formula & space group & system & functional & remark & substitution energy [eV] \\
\hline
MgZn5SSe5 & Cm & Ga substituting for Zn (site 1 of 5), 1 in 15 & HSE06 hybrid DFT & doubtful & 1.80 \\
VCoPtPd & I$\bar{4}$m2 & Fe$_{Co}$, 1/8 substitution & DFT (PBEsol) & doubtful & -0.02 \\